## ZB GaAs, H interstitial defect, charge +1, atom: As with 1 H at 1.53 Å and 3 Ga at 2.47 Å, 1.5 Å from the defect
r2SCAN ΔSCF results
remark: such values missed their lab check; one k-point can split like atoms by about 0.3 eV
As 3d core-level shift relative to the perfect crystal: 0.91 eV
initial-state term of ΔEB(As 3d) (defective minus perfect crystal): 0.81 eV
final-state contribution to the As 3d core-level shift relative to the perfect crystal: 0.10 eV